First-principles data

formula & space group & theory & avg. Bader charge (Ag) [e] & avg. Bader charge (Cu) [e] & avg. Bader charge (Pu) [e] & avg. Bader charge (Cl) [e] \\
\hline
PuCuAg$_{2}$Cl$_{8}$ & P$\bar{1}$ & r2SCAN+U+rVV10 & 0.70 & 0.98 & 2.23 & -0.58 \\